Relaxed structures from a DFT study of CHOH adsorbed on Ru(0001) precovered with 1.3 dmpd per nm²

They can include metastable forms and reference structures, such as a clean host or a free molecule. Learned potentials proposed many of the starting structures, and made any amorphous part.

A slab (C15H24ORu100), relaxed in rev-vdW-DF2 with the first 50 atoms held:
140
Lattice="13.5531 0 0 -6.7765 11.7373 0 0 0 25" pbc="T T F"
Ru 0 1.565 6
Ru 2.711 1.565 6
Ru 5.421 1.565 6
Ru 8.132 1.565 6
Ru 10.842 1.565 6
Ru -1.355 3.912 6
Ru 1.355 3.912 6
Ru 4.066 3.912 6
Ru 6.777 3.912 6
Ru 9.487 3.912 6
Ru -2.711 6.26 6
Ru 0 6.26 6
Ru 2.711 6.26 6
Ru 5.421 6.26 6
Ru 8.132 6.26 6
Ru -4.066 8.607 6
Ru -1.355 8.607 6
Ru 1.355 8.607 6
Ru 4.066 8.607 6
Ru 6.776 8.607 6
Ru -5.421 10.955 6
Ru -2.711 10.955 6
Ru 0 10.955 6
Ru 2.711 10.955 6
Ru 5.421 10.955 6
Ru 1.355 0.782 8.138
Ru 4.066 0.782 8.138
Ru 6.777 0.782 8.138
Ru 9.487 0.782 8.138
Ru 12.198 0.782 8.138
Ru 0 3.13 8.138
Ru 2.711 3.13 8.138
Ru 5.421 3.13 8.138
Ru 8.132 3.13 8.138
Ru 10.843 3.13 8.138
Ru -1.355 5.477 8.138
Ru 1.355 5.477 8.138
Ru 4.066 5.477 8.138
Ru 6.777 5.477 8.138
Ru 9.487 5.477 8.138
Ru -2.711 7.825 8.138
Ru 0 7.825 8.138
Ru 2.711 7.825 8.138
Ru 5.421 7.825 8.138
Ru 8.132 7.825 8.138
Ru -4.066 10.172 8.138
Ru -1.355 10.172 8.138
Ru 1.355 10.172 8.138
Ru 4.066 10.172 8.138
Ru 6.777 10.172 8.138
Ru -1.347 3.914 10.246
Ru 6.778 3.924 10.239
Ru -4.06 8.614 10.224
Ru 0.01 10.948 10.249
Ru 5.424 10.953 10.245
Ru -0.01 1.569 10.278
Ru 2.704 1.562 10.273
Ru 5.42 1.574 10.267
Ru 8.119 1.56 10.276
Ru 10.842 1.568 10.279
Ru 1.349 3.915 10.283
Ru 4.071 3.91 10.27
Ru 9.496 3.912 10.291
Ru -0.001 6.248 10.275
Ru -2.712 6.255 10.28
Ru 2.715 6.263 10.273
Ru 5.421 6.257 10.27
Ru 8.121 6.273 10.272
Ru -1.357 8.592 10.273
Ru 1.357 8.606 10.271
Ru 4.069 8.608 10.283
Ru 6.784 8.606 10.265
Ru -5.428 10.944 10.277
Ru 2.699 10.942 10.278
Ru -2.707 10.966 10.29
Ru 1.385 0.814 12.331
Ru 4.022 0.785 12.347
Ru 9.501 0.8 12.331
Ru 12.199 0.764 12.344
Ru 2.67 3.14 12.329
Ru 1.398 5.499 12.336
Ru 4.036 5.494 12.327
Ru 6.772 5.476 12.327
Ru 9.459 5.492 12.318
Ru -2.683 7.8 12.346
Ru -0.005 7.769 12.327
Ru 2.704 7.821 12.333
Ru 5.399 7.784 12.346
Ru -1.35 10.136 12.348
Ru -4.055 10.185 12.338
Ru 0.052 3.095 12.408
Ru 10.815 3.102 12.427
Ru 5.397 3.155 12.437
Ru 8.142 3.158 12.35
Ru -1.357 5.527 12.412
Ru 8.148 7.794 12.426
Ru 1.389 10.137 12.363
Ru 4.036 10.179 12.36
Ru 6.786 0.748 12.462
Ru 6.761 10.205 12.479
H 9.532 2.33 13.483
C -1.359 3.906 13.634
C -4.268 8.677 14.121
C -0.067 10.903 14.071
C 5.389 10.921 14.119
C 5.547 1.327 14.329
C 6.519 3.654 14.275
H -4.144 9.806 14.263
H -1.06 10.341 14.277
H 4.573 0.763 14.43
H 7.552 3.253 14.4
C 6.781 8.904 14.38
H 4.447 10.322 14.361
H 12.014 0.238 14.47
C 8.006 8.111 14.546
H 5.846 8.306 14.529
H 0.764 10.266 14.472
C 6.736 0.538 14.588
C 5.4 2.771 14.551
H -3.374 8.178 14.553
C 6.647 10.331 14.595
H 6.448 4.662 14.705
O -1.321 3.914 14.995
H 0.816 0.442 15.194
H 3.324 2.718 15.168
H 8.768 0.484 15.311
H 4.083 4.324 15.285
H -0.54 4.439 15.273
H 8.78 6.231 15.305
C 4.261 3.246 15.417
H 7.019 6.46 15.52
C 7.994 6.969 15.529
C -6.066 11.14 15.549
C 7.786 0.884 15.611
H -5.063 10.725 15.704
H 7.892 1.96 15.786
H 4.487 3.055 16.484
H 6.985 11.169 16.533
H 7.51 0.418 16.575
H 8.158 7.349 16.555

A slab (C15H24ORu100), relaxed in rev-vdW-DF2 with the first 50 atoms held:
140
Lattice="13.5531 0 0 -6.7765 11.7373 0 0 0 25" pbc="T T F"
Ru 0 1.565 6
Ru 2.711 1.565 6
Ru 5.421 1.565 6
Ru 8.132 1.565 6
Ru 10.842 1.565 6
Ru -1.355 3.912 6
Ru 1.355 3.912 6
Ru 4.066 3.912 6
Ru 6.777 3.912 6
Ru 9.487 3.912 6
Ru -2.711 6.26 6
Ru 0 6.26 6
Ru 2.711 6.26 6
Ru 5.421 6.26 6
Ru 8.132 6.26 6
Ru -4.066 8.607 6
Ru -1.355 8.607 6
Ru 1.355 8.607 6
Ru 4.066 8.607 6
Ru 6.776 8.607 6
Ru -5.421 10.955 6
Ru -2.711 10.955 6
Ru 0 10.955 6
Ru 2.711 10.955 6
Ru 5.421 10.955 6
Ru 1.355 0.782 8.138
Ru 4.066 0.782 8.138
Ru 6.777 0.782 8.138
Ru 9.487 0.782 8.138
Ru 12.198 0.782 8.138
Ru 0 3.13 8.138
Ru 2.711 3.13 8.138
Ru 5.421 3.13 8.138
Ru 8.132 3.13 8.138
Ru 10.843 3.13 8.138
Ru -1.355 5.477 8.138
Ru 1.355 5.477 8.138
Ru 4.066 5.477 8.138
Ru 6.777 5.477 8.138
Ru 9.487 5.477 8.138
Ru -2.711 7.825 8.138
Ru 0 7.825 8.138
Ru 2.711 7.825 8.138
Ru 5.421 7.825 8.138
Ru 8.132 7.825 8.138
Ru -4.066 10.172 8.138
Ru -1.355 10.172 8.138
Ru 1.355 10.172 8.138
Ru 4.066 10.172 8.138
Ru 6.777 10.172 8.138
Ru 8.13 1.574 10.244
Ru -4.062 8.611 10.226
Ru 5.424 10.954 10.246
Ru -0.015 1.566 10.274
Ru 2.716 1.564 10.269
Ru 5.419 1.563 10.268
Ru 10.856 1.571 10.285
Ru -1.354 3.913 10.252
Ru 1.347 3.915 10.28
Ru 4.069 3.914 10.273
Ru 6.777 3.903 10.261
Ru 9.495 3.912 10.289
Ru 0.004 6.249 10.279
Ru -2.709 6.253 10.278
Ru 2.716 6.262 10.284
Ru 5.422 6.263 10.273
Ru 8.128 6.275 10.275
Ru -1.355 8.603 10.275
Ru 1.358 8.607 10.281
Ru 4.065 8.606 10.284
Ru 6.786 8.605 10.265
Ru -5.426 10.942 10.277
Ru -2.701 10.968 10.271
Ru 0.006 10.95 10.276
Ru 2.706 10.955 10.273
Ru 1.385 0.814 12.324
Ru 4.022 0.76 12.321
Ru 9.477 0.79 12.335
Ru 12.188 0.776 12.35
Ru 2.661 3.125 12.326
Ru 8.181 3.153 12.337
Ru 1.392 5.498 12.341
Ru 6.771 5.465 12.334
Ru 9.457 5.489 12.344
Ru -2.679 7.799 12.349
Ru -0.01 7.813 12.339
Ru 2.704 7.818 12.336
Ru 5.398 7.81 12.344
Ru -4.043 10.191 12.346
Ru -1.357 10.151 12.318
Ru 6.761 0.727 12.438
Ru 0.061 3.094 12.41
Ru 5.364 3.141 12.437
Ru -1.339 5.544 12.41
Ru 4.047 5.495 12.35
Ru 8.148 7.796 12.426
Ru 1.374 10.146 12.351
Ru 4.051 10.162 12.357
Ru 10.825 3.104 12.457
Ru 6.762 10.207 12.48
H 9.494 3.921 13.469
C -1.314 3.912 13.634
C -4.25 8.69 14.104
C 5.393 10.924 14.119
C 8.055 0.192 14.195
C 5.576 4.455 14.224
H -4.122 9.823 14.254
H 8.967 0.83 14.391
C 6.616 2.206 14.381
H 7.58 2.77 14.406
H 6.592 4.905 14.39
C 6.798 8.911 14.378
H 4.455 10.314 14.354
H 12.01 0.237 14.477
C 8.028 8.126 14.549
H -3.355 8.194 14.538
H 5.865 8.309 14.532
C 6.761 0.775 14.574
C 5.439 3.041 14.576
H 4.784 5.107 14.633
C 6.654 10.339 14.594
H 1.441 10.907 14.591
O -1.299 3.954 14.994
H 3.782 1.705 15.095
H 4.787 0.036 15.164
H 0.825 0.452 15.189
H 3.46 3.425 15.31
H -0.55 4.523 15.271
H 8.816 6.266 15.342
H -0.679 10.591 15.258
C 4.239 2.652 15.408
C -0.929 11.652 15.416
C -6.058 11.15 15.545
H 7.066 6.511 15.62
C 8.042 7.016 15.568
H -5.055 10.733 15.697
H 5.98 0.146 16.489
H 4.518 2.571 16.475
H 6.995 11.18 16.53
H 8.248 7.432 16.572

A slab (C15H24ORu100), relaxed in rev-vdW-DF2 with the first 50 atoms held:
140
Lattice="13.5531 0 0 -6.7765 11.7373 0 0 0 25" pbc="T T F"
Ru 0 1.565 6
Ru 2.711 1.565 6
Ru 5.421 1.565 6
Ru 8.132 1.565 6
Ru 10.842 1.565 6
Ru -1.355 3.912 6
Ru 1.355 3.912 6
Ru 4.066 3.912 6
Ru 6.777 3.912 6
Ru 9.487 3.912 6
Ru -2.711 6.26 6
Ru 0 6.26 6
Ru 2.711 6.26 6
Ru 5.421 6.26 6
Ru 8.132 6.26 6
Ru -4.066 8.607 6
Ru -1.355 8.607 6
Ru 1.355 8.607 6
Ru 4.066 8.607 6
Ru 6.776 8.607 6
Ru -5.421 10.955 6
Ru -2.711 10.955 6
Ru 0 10.955 6
Ru 2.711 10.955 6
Ru 5.421 10.955 6
Ru 1.355 0.782 8.138
Ru 4.066 0.782 8.138
Ru 6.777 0.782 8.138
Ru 9.487 0.782 8.138
Ru 12.198 0.782 8.138
Ru 0 3.13 8.138
Ru 2.711 3.13 8.138
Ru 5.421 3.13 8.138
Ru 8.132 3.13 8.138
Ru 10.843 3.13 8.138
Ru -1.355 5.477 8.138
Ru 1.355 5.477 8.138
Ru 4.066 5.477 8.138
Ru 6.777 5.477 8.138
Ru 9.487 5.477 8.138
Ru -2.711 7.825 8.138
Ru 0 7.825 8.138
Ru 2.711 7.825 8.138
Ru 5.421 7.825 8.138
Ru 8.132 7.825 8.138
Ru -4.066 10.172 8.138
Ru -1.355 10.172 8.138
Ru 1.355 10.172 8.138
Ru 4.066 10.172 8.138
Ru 6.777 10.172 8.138
Ru 6.783 3.912 10.226
Ru -2.704 10.966 10.234
Ru 0.001 1.567 10.284
Ru 2.715 1.565 10.277
Ru 5.418 1.571 10.277
Ru 8.126 1.573 10.276
Ru 10.842 1.562 10.277
Ru -1.354 3.913 10.266
Ru 1.357 3.914 10.284
Ru 4.076 3.912 10.264
Ru 9.486 3.904 10.283
Ru 5.411 6.242 10.283
Ru -2.704 6.252 10.251
Ru -0.012 6.257 10.281
Ru 2.711 6.26 10.252
Ru 8.136 6.268 10.291
Ru -4.068 8.616 10.262
Ru -1.366 8.605 10.281
Ru 1.354 8.611 10.272
Ru 4.064 8.611 10.271
Ru 6.773 8.608 10.272
Ru 5.421 10.946 10.273
Ru -5.422 10.95 10.256
Ru 0.01 10.955 10.278
Ru 2.712 10.952 10.252
Ru 1.356 0.816 12.321
Ru 4.049 0.78 12.34
Ru 6.805 0.765 12.323
Ru 9.455 0.792 12.325
Ru 12.199 0.814 12.349
Ru 0.005 3.138 12.329
Ru 2.683 3.087 12.347
Ru 8.161 3.106 12.347
Ru 10.835 3.097 12.325
Ru 6.791 5.492 12.342
Ru 5.455 7.807 12.317
Ru 8.084 7.835 12.346
Ru 0.011 7.86 12.317
Ru -1.323 10.174 12.346
Ru 1.382 10.17 12.334
Ru 5.433 3.092 12.43
Ru -1.325 5.442 12.366
Ru 1.321 5.481 12.36
Ru 9.49 5.45 12.356
Ru 2.693 7.864 12.364
Ru 4.052 10.141 12.422
Ru -4.098 10.19 12.419
Ru 6.743 10.162 12.401
Ru 4.049 5.511 12.47
Ru -2.688 7.791 12.461
C 5.412 10.453 13.954
C 6.552 3.979 14.128
C -2.75 6.236 14.091
C 2.662 6.249 14.1
C -2.751 10.722 14.109
H 6.681 5.109 14.263
H 1.717 5.653 14.348
H 9.806 5.713 14.322
H -1.711 10.262 14.259
C 4.045 4.225 14.372
C -3.822 8.449 14.364
H 4.043 0.001 14.548
O 12.212 0.107 14.463
C 5.266 3.426 14.548
H 3.108 3.631 14.522
H -1.924 5.577 14.469
H 2.511 7.303 14.458
H 8.744 7.942 14.515
C -3.888 9.906 14.534
H 7.438 3.48 14.57
C 3.916 5.653 14.582
C -2.652 7.619 14.577
H 11.319 0.315 14.817
H 5.377 9.779 14.829
H 4.867 7.495 15.19
H -0.576 7.554 15.177
H 6.018 1.552 15.339
H -5.09 11.539 15.3
H 4.256 1.804 15.55
C 5.239 2.3 15.55
C 4.756 6.456 15.543
C -1.541 7.945 15.543
H 7.713 9.937 15.456
C -4.884 10.478 15.51
H 5.756 6.035 15.7
H -1.426 9.019 15.726
H 4.25 6.484 16.526
H -1.757 7.462 16.514
H -4.495 10.393 16.543
H 5.404 2.697 16.57

A slab (C15H24ORu100), relaxed in rev-vdW-DF2 with the first 50 atoms held:
140
Lattice="13.5531 0 0 -6.7765 11.7373 0 0 0 25" pbc="T T F"
Ru 0 1.565 6
Ru 2.711 1.565 6
Ru 5.421 1.565 6
Ru 8.132 1.565 6
Ru 10.842 1.565 6
Ru -1.355 3.912 6
Ru 1.355 3.912 6
Ru 4.066 3.912 6
Ru 6.777 3.912 6
Ru 9.487 3.912 6
Ru -2.711 6.26 6
Ru 0 6.26 6
Ru 2.711 6.26 6
Ru 5.421 6.26 6
Ru 8.132 6.26 6
Ru -4.066 8.607 6
Ru -1.355 8.607 6
Ru 1.355 8.607 6
Ru 4.066 8.607 6
Ru 6.776 8.607 6
Ru -5.421 10.955 6
Ru -2.711 10.955 6
Ru 0 10.955 6
Ru 2.711 10.955 6
Ru 5.421 10.955 6
Ru 1.355 0.782 8.138
Ru 4.066 0.782 8.138
Ru 6.777 0.782 8.138
Ru 9.487 0.782 8.138
Ru 12.198 0.782 8.138
Ru 0 3.13 8.138
Ru 2.711 3.13 8.138
Ru 5.421 3.13 8.138
Ru 8.132 3.13 8.138
Ru 10.843 3.13 8.138
Ru -1.355 5.477 8.138
Ru 1.355 5.477 8.138
Ru 4.066 5.477 8.138
Ru 6.777 5.477 8.138
Ru 9.487 5.477 8.138
Ru -2.711 7.825 8.138
Ru 0 7.825 8.138
Ru 2.711 7.825 8.138
Ru 5.421 7.825 8.138
Ru 8.132 7.825 8.138
Ru -4.066 10.172 8.138
Ru -1.355 10.172 8.138
Ru 1.355 10.172 8.138
Ru 4.066 10.172 8.138
Ru 6.777 10.172 8.138
Ru 4.076 3.91 10.248
Ru -1.342 8.604 10.23
Ru 4.07 8.611 10.225
Ru -5.422 10.961 10.249
Ru -0.007 1.574 10.274
Ru 2.704 1.558 10.275
Ru 5.421 1.561 10.276
Ru 8.13 1.565 10.267
Ru 10.846 1.574 10.271
Ru -1.354 3.917 10.261
Ru 1.348 3.915 10.289
Ru 6.766 3.91 10.277
Ru 9.493 3.911 10.285
Ru -2.712 6.258 10.266
Ru -0.004 6.257 10.275
Ru 2.722 6.273 10.264
Ru 5.409 6.252 10.28
Ru 8.121 6.261 10.272
Ru -4.056 8.605 10.264
Ru 1.361 8.606 10.276
Ru 6.789 8.61 10.288
Ru -2.718 10.946 10.282
Ru 2.714 10.944 10.273
Ru 5.41 10.949 10.272
Ru 0.005 10.965 10.28
Ru 12.163 0.746 12.316
Ru 4.101 0.77 12.319
Ru 6.771 0.777 12.333
Ru 1.356 5.505 12.336
Ru 6.824 5.488 12.329
Ru 9.445 5.481 12.323
Ru -0.007 7.795 12.334
Ru 5.445 7.825 12.338
Ru 8.12 7.781 12.343
Ru -1.331 10.187 12.347
Ru 1.353 10.2 12.321
Ru 4.07 10.198 12.344
Ru 1.338 0.825 12.361
Ru 9.483 0.764 12.353
Ru 0.055 3.086 12.409
Ru 2.697 3.095 12.359
Ru 5.452 3.099 12.362
Ru 8.123 3.135 12.353
Ru 10.813 3.106 12.434
Ru -1.35 5.496 12.399
Ru -2.692 7.788 12.425
Ru 2.688 7.845 12.427
Ru 6.752 10.196 12.352
Ru 4.084 5.441 12.482
Ru -4.085 10.203 12.462
H 9.481 2.343 13.476
C -1.35 3.912 13.641
C 4.046 3.884 14.099
C 4.017 8.379 14.126
C -5.476 10.951 14.087
C -1.616 8.669 14.15
H 3.057 3.361 14.341
H 5.06 7.923 14.259
H -1.491 9.797 14.279
H 7.121 10.354 14.314
H 4.887 3.224 14.449
C 2.979 6.083 14.376
C -4.12 8.908 14.35
H 1.145 0.258 14.467
H 1.996 5.564 14.523
C 2.894 7.541 14.544
C -2.907 8.104 14.539
H 8.489 8.318 14.487
C 4.152 5.262 14.595
H -0.74 8.169 14.597
H 4.03 9.394 14.572
C -4.239 10.334 14.58
O -1.258 3.895 15.002
H 3.544 0.409 15.192
H 6.227 5.18 15.196
H -1.784 3.137 15.332
H 9.676 6.335 15.31
H 1.64 9.131 15.322
H -2.102 6.273 15.374
C -2.969 6.936 15.488
H 0.975 7.48 15.527
C 1.897 8.082 15.536
C 5.267 5.593 15.552
C -3.4 11.119 15.555
H 5.393 6.67 15.712
H -2.424 10.662 15.754
H 5.044 5.135 16.533
H -3.002 7.298 16.534
H -3.938 11.183 16.519
H 2.313 8.028 16.56
